Calculated properties

compound & system & method & remark & net Bader charge of the reacting Al atom at the TS [e] & net Bader charge of the reacting N atom at the TS [e] & net Bader charge of the reacting Hf atom at the TS [e] \\
\hline
a-Al$_2$O$_3$ (F coverage: 7.2 nm⁻²) & reaction [C5H15NSi]* + HfCl4 → [C5H15NSi]·HfCl4 at a full inhibitor layer of (dimethylamino)trimethylsilane (bound by SiMe3(NMe2) → SiMe3(NMe2)*; 0.9 per nm²), in-plane cell area 1.11 nm² & r²SCAN+rVV10 & one patch of a glass that a learned potential made; the slab has a lower form & 2.60 & -1.54 & 2.40 \\